First-principles data

We ran HSE06 hybrid DFT on ScZrRuFe (space group F-43m) (-1.5% biaxial strain in the (001) plane) and found that its softest optical mode frequency at q = 0 (negative if unstable) is 204.4 cm-1.
When RbCrF6 (space group R-3) (-2.4% biaxial strain in the (0001) plane) is calculated with DFT (PBEsol), the softest optical mode frequency at q = 0 (negative if unstable) is 58.64 cm-1.
When BaSbBiO6 (space group P312) is calculated with DFT (PBEsol), the softest optical mode frequency at q = 0 (negative if unstable) is 87.42 cm-1, the relative permittivity εr (electronic contribution, averaged over directions) is 4.000, the long-wavelength refractive index n∞ averaged over polarisation directions is 2.000 and the birefringence (ne − no) is -0.262.
When ordered Cs1.5Rb0.5N3I (space group P4) is calculated with r2SCAN meta-GGA, the softest optical mode frequency at q = 0 (negative if unstable) is 42.37 cm-1, the relative permittivity εr (electronic contribution, averaged over directions) is 2.798, the long-wavelength refractive index n∞ averaged over polarisation directions is 1.673 and the birefringence (ne − no) is -0.106.
When Ni3In2Se2 (space group R-3m) (-1.5% biaxial strain in the (11-20) plane) is calculated with r2SCAN meta-GGA, the softest optical mode frequency at q = 0 (negative if unstable) is 80.52 cm-1.
We ran PET-MAD-S 1.6 (machine-learned potential) on InGa5As3Sb3 (space group P3m1) (+2.4% biaxial strain in the (0001) plane, other dimensions held) and found that its softest optical mode frequency at q = 0 (negative if unstable) is 32.05 cm-1.
When ordered AlP0.5As0.5 (space group P-4m2) is calculated with DFT (PBEsol), the softest optical mode frequency at q = 0 (negative if unstable) is 113.3 cm-1, the lattice thermal conductivity (κxx + κyy + κzz)/3 at 300 K is 50.87 W m-1 K-1, the phonon thermal conductivity perpendicular to the c-axis at 300 K is 53.85 W m-1 K-1, the lattice thermal conductivity κL along c at 300 K is 44.91 W m-1 K-1 and the isotropic average of the lattice thermal conductivity tensor at 300 K in the absence of isotopic disorder is 50.87 W m-1 K-1.
When Nb6MoW3 (space group Amm2) is calculated with DFT (PBEsol), the softest optical mode frequency at q = 0 (negative if unstable) is 90.00 cm-1.
When TiW2O8 (space group P-3m1) is calculated with r2SCAN+D3(BJ), the softest optical mode frequency at q = 0 (negative if unstable) is 14.82 cm-1.
We ran DFT (PBEsol) on Ga5N2As2Sb (space group R3m) (+2% biaxial strain in the (0001) plane) (remark: doubtful: differences from other cells or methods may come from unequal k-meshes, smearings or other settings) and found that its softest optical mode frequency at q = 0 (negative if unstable) is 35.80 cm-1.
When CaFe2SiP (space group I4mm) is calculated with r2SCAN meta-GGA, the softest optical mode frequency at q = 0 (negative if unstable) is 205.4 cm-1.
We ran HSE06 hybrid DFT on TiCr5 (space group C2/m) (-0.8% biaxial strain in the (010) plane) and found that its softest optical mode frequency at q = 0 (negative if unstable) is 201.0 cm-1.